DFT results

## Ir5PtBe3 (No. 107)
r2SCAN meta-GGA results
mean atomic volume: 12.0 Å³/atom